{"formula": "WSi2 (tungsten silicide)", "case": "step along [1-10] on the (110) surface, C11b structure, unreconstructed, one layer high, from the vicinal (2 2 -1) surface with terraces 15.6 Å wide, second lowest-energy edge termination in PBEsol at midway chemical potentials, whose least coordinated atom is Si with 5 neighbours, stoichiometric, mean over the Si atoms with 8 neighbours within 3.13 Å", "xc": "GGA-PBEsol", "outward displacement from the bulk site (normal to the vicinal surface) [Å]": 0.02, "mean change in its bond lengths from the bulk [%]": 0.1}
{"formula": "amorphous Ga-Zn-O with Ga:Zn = 1:5", "case": "O atom (bonded to 3 Zn; 3.19 Å from the defect) at an O vacancy holding one H (charge -1; as H on metal; the missing O was bonded to 4 Zn; nearest metals Zn at 1.7 Å, Zn at 2.1 Å, Zn at 2.2 Å, Zn at 2.7 Å and Ga at 3.1 Å)", "xc": "LAK on r²SCAN geometries", "remark": "such values missed their lab check; a learned potential made the glass; it may ionize in a larger cell; metals trap two of the electrons, and in HSE06 such forms are almost never as stable as charge +1", "quadrupole coupling C_Q of ¹⁷O [MHz]": 4.16}
{"formula": "La-doped wurtzite Al0.75Sc0.25N with La on 16.7% of cation sites", "case": "zero stress, one Al28Sc12La8N48 special quasirandom structure (SQS)", "xc": "r²SCAN+rVV10", "density [g/cm³]": 4.175, "effective polar phonon frequency (perpendicular to c) [cm-1]": 486, "effective polar phonon frequency (along c) [cm-1]": 418}
{"formula": "initial complex of WOF4 with Zn(C2H5)2 on the gas-phase ligand-exchange pathway to WO(C2H5)F3 + Zn(C2H5)F", "case": "spin-zero state", "xc": "r²SCAN-D4//ωB97X-D3(BJ)", "remark": "not checked against measurements", "enthalpy at 298 K relative to the separated reactants [kJ/mol]": -30.2}
{"formula": "OH⁻ attack on a Ga(OH)2(H2O)-AsH2 cluster representing GaAs with Ga–As bond rupture in aqueous medium", "case": "1 further explicit water, etchant at 1 mol/L, hydrolysis", "xc": "PBE0-D3(BJ)/SMD//B3LYP-D4", "remark": "this method missed its lab check; in ωB97M-V/SMD it lies below a neighboring minimum, so is no barrier from that side; includes the metal's uptake of water; the metal may hold too few waters; with so few waters the separated reactants lie too high, so the etchant seems too reactive", "Gibbs energy of the second transition state relative to the separated reactants (H transfer, 25 °C) [kJ/mol]": 0.4}
{"formula": "monoclinic hafnium(IV) oxide", "case": "complex formed by Y at the Hf position and an interstitial H atom (Y_Hf–H_i), charge 0, atom: O with 1 H at 0.98 Å, 2 Hf at 2.14 to 2.24 Å, 1 Y at 2.27 Å and 1 O at 2.57 Å, 1.0 Å from the defect", "xc": "r²SCAN", "Bader charge of O (ground state) [e]": -1.37, "change in the Bader charge of O (from the perfect crystal) [e]": -0.08}
{"formula": "amorphous-phase InGaZnO4", "case": "O atom (bonded to 1 In, 1 Ga and 2 Zn; 3.72 Å from the defect) at interstitial H (charge -1; as H on metal; nearest metals Ga at 1.6 Å, Ga at 2.6 Å, In at 2.7 Å, Zn at 2.9 Å and Ga at 3.0 Å)", "xc": "r²SCAN", "remark": "not checked against measurements; a learned potential made the glass; usually not the lowest form at this charge; without the cell's charged background, about 0.2 eV higher per unit of positive charge; with the core hole its sign may differ", "initial-state O 1s binding-energy shift (relative to its element's mean in the defect-free film) [eV]": 0.20, "initial-state O 1s binding-energy shift (relative to the same atom without the defect) [eV]": -0.03}
{"formula": "gas-phase dissociation WCl5(NCMe) → WCl4(NCMe) + Cl", "case": "NCMe: acetonitrile", "xc": "B2GP-PLYP-D3(BJ)//ωB97X-D3(BJ)", "remark": "not checked against measurements", "bond dissociation energy at 0 K [eV]": 2.71}
{"formula": "amorphous Si3N4, surface groups: 4.3 NH2/nm² + 4.3 NH/nm²", "case": "reaction N-H* + Hf(NMe2)4 → N-Hf(NMe2)3* + HNMe2 (Hf(NMe2)4 = tetrakis(dimethylamido)hafnium) at a full inhibitor layer of butanal (bound by butanal → C4H8O*; 0.9 per nm²), 1.16 nm² supercell", "xc": "rev-vdW-DF2//r²SCAN+rVV10", "remark": "not checked against measurements; its edge-sharing tetrahedra may be unusually reactive; one patch of a glass that a learned potential made; the slab has a lower form", "transition-state energy (relative to the separated reactants) [eV]": -0.60, "activation barrier (from the adsorbed state) [eV]": 0.25, "shift of the transition-state energy by the inhibitor (inhibited less uninhibited surface, each at its best site) [eV]": 0.03, "reaction energy (from the separated reactants to the adsorbed products) [eV]": -0.71, "reaction energy (from the separated reactants to the separated products) [eV]": -0.80}
{"formula": "gaseous SiMe3(nPr)", "case": "name: trimethyl(propyl)silane", "xc": "B2GP-PLYP-D3(BJ)//ωB97X-D3(BJ)", "remark": "not checked against measurements", "vertical ionization energy [eV]": 9.79, "adiabatic ionization energy [eV]": 8.78}
{"formula": "amorphous Al2O3 surface with F at an areal density of 7.2 atoms/nm²", "case": "surface Al atom (bonded to 4 O; 2.7 Å below the surface's top heavy atom)", "xc": "PBEsol ΔSCF on r²SCAN+rVV10 geometries", "remark": "its lab check passed, but had no case like this; one small patch, and a learned potential made the glass; the surface is metastable, as it has a lower form; its calibration, in a metal, may not carry over", "core-level Al 2p3/2 binding energy (from the vacuum level, calibrated to one measured line) [eV]": 81.28}
{"formula": "(0001) LaF3", "case": "ligand transfer F* + Si(CH3)4 → CH3* + SiF(CH3)3, which hands CH3 to a top La atom (originally bonded to 9 F), 1.33 nm² surface cell", "xc": "rev-vdW-DF2//r²SCAN+rVV10", "remark": "not checked against measurements; includes a rearrangement after desorption; other bonds change too", "desorption energy of the gaseous product [eV]": -0.05}
{"formula": "a-SiO2 slab with 4.1 surface OH per nm²", "case": "reaction O-H* + Ru(EtCp)2 → O-Ru(EtCp)* + EtCpH (Ru(EtCp)2 = bis(ethylcyclopentadienyl)ruthenium) at a full inhibitor layer of CF3COOH (bound by CF3COOH + OH* → C2O2F3* + H2O; 3.4 per nm²), less one molecule per cell,, 10 Pa gas pressure, 1.45 nm² cell", "xc": "transition-state theory on optB88-vdW//r²SCAN+rVV10", "remark": "not checked against measurements; an unconfirmed saddle; one patch of a glass that a learned potential made; the separated products may be too high; the slab has a lower form; with estimated vibrations", "log10 of the net rate per site in s⁻¹, ignoring competing reactions (150 °C)": -20.1, "log10 of the net rate per site in s⁻¹, ignoring competing reactions (250 °C)": -16.9, "log10 of the net rate per site in s⁻¹, ignoring competing reactions (350 °C)": -14.7}
{"formula": "Ni2Zr", "sg": "Fd-3m, #227", "case": "r2SCAN-optimized geometry", "xc": "r²SCAN", "remark": "the lattice has imaginary phonons at 295 K in one or more functionals", "mean Fermi velocity [×10⁵ m/s]": 2.69}
{"formula": "adsorbed CH3NHCH on Mo(110)", "xc": "rev-vdW-DF2", "net Bader charge on the adsorbate [e]": -0.65, "work function change on adsorption (one adsorbate per 1.12 nm²) [eV]": -0.76, "highest harmonic wavenumber of the adsorbate [cm-1]": 3370}
{"formula": "third intermediate in the aqueous cleavage of the Ge-O bond of Ge(OH)3-OSiH3 (a cluster model of SiGe's oxide) by water", "case": "3 further explicit waters, in pure water, associative path; at this point: adduct", "xc": "B3LYP-D4/C-PCM", "Ge-O distance (bond to the leaving group) [Å]": 2.055}
{"formula": "SiBCN glass (H atomic fraction 8%, model stoichiometry Si28B24N54C8H10)", "case": "reaction Si-C + NH3 → Si-NH2 + H-C of one molecule with one Si-C bond, at one 1.77 Å bond picked for a low transition state and for a low product, with the attacked Si bonded to 2 N and 1 C, and the leaving C to 1 B and 2 Si at angles of 110° and 117° to the bond, in the product", "xc": "r²SCAN+rVV10", "remark": "the glass is a bond-switching model; other bonds change too; the attacked bond doesn't fully break", "distance from the attacked Si to the leaving C [Å]": 1.92, "distance from the attacked Si to the molecule's N [Å]": 1.72, "distance from the molecule's N to the transferred H [Å]": 2.97, "distance from the leaving C to the transferred H [Å]": 1.11}
{"formula": "gaseous acnac", "case": "name: the neutral radical of the 4-methylamino-3-penten-2-onato ligand", "xc": "B2GP-PLYP-D3(BJ)//ωB97X-D3(BJ)", "remark": "not checked against measurements", "vertical ionization energy [eV]": 8.51, "adiabatic ionization energy (the cation is rearranged) [eV]": 5.95, "vertical electron affinity [eV]": 1.95}
{"formula": "La(C6H4O2)(H2O)7⁺ (aq)", "case": "capped square antiprismatic, singlet, ligand bound by 2 phenolic O; ligand, in any protonation state: catecholate", "xc": "ωB97M-V/SMD//B3LYP-D4 with no outer waters", "lowest Wiberg bond order from La to the ligand's phenolic O": 0.34, "highest Wiberg bond order from La to the ligand's phenolic O": 0.39, "lowest Wiberg bond order from La to water": 0.18, "highest Wiberg bond order from La to water": 0.25}
{"formula": "Cu (copper)", "sg": "Fm-3m, #225", "case": "C-F pair (interstitial C and F on Cu's site), supercell with 108 lattice sites", "xc": "r²SCAN", "remark": "not checked against measurements; only an order of magnitude, with no vibrational entropy", "log10 of the equilibrium pairing constant (the pairs' concentration over the product of the lone atoms', all per host atom, in dilute solution at 100 °C)": 3.2, "log10 of the equilibrium pairing constant (the pairs' concentration over the product of the lone atoms', all per host atom, in dilute solution at 400 °C)": 1.8}
{"formula": "otherwise H-passivated 4H-SiC (0001) surface", "case": "reaction SiH3* + H* → SiH2* + H2(g) (elimination from an adsorbed fragment; the group's H leaves with the other site's H, and its Si atom bonds to that site) at two neighbouring top atoms (Si-SiH3 and Si-H), 0.98 nm² supercell", "xc": "HSE06-D3(BJ)//r²SCAN+rVV10", "remark": "not checked against measurements", "reaction energy (to the separated products) [eV]": 1.53, "reaction energy (to the adsorbed products, before desorption) [eV]": 1.48, "desorption energy of the gaseous product [eV]": 0.06}
{"formula": "amorphous InGaZnO_x (In/Ga/Zn molar ratio 10/1/1)", "case": "O atom (bonded to 2 In and 2 Ga at 1.97 to 2.27 Å), no defects, quench #3", "xc": "HSE06 on r²SCAN geometries", "remark": "such values missed their lab check; a learned potential made the glass", "quadrupole coupling C_Q of ¹⁷O [MHz]": 1.82}
{"formula": "the aqueous cleavage of the B-O bond of B(OH)F-OSi(OH)3 (a cluster model of borosilicate glass) by HF", "case": "3 further explicit waters, etchant at 1 mol/L, an alternative to the lowest path found, associative path", "xc": "ωB97M-V/SMD//B3LYP-D4", "remark": "this method missed its lab check", "Gibbs energy barrier at 25 °C (largest rise from the reactants or any minimum reached first) [kJ/mol]": 51.2}
{"formula": "Sb-doped wurtzite GaN with Sb on 25% of cation sites", "case": "zero stress, one Ga36Sb12N48 special quasirandom structure (SQS)", "xc": "r²SCAN+rVV10", "remark": "this method missed its lab check", "optical permittivity perpendicular to c": 8.05, "optical permittivity along c": 8.50}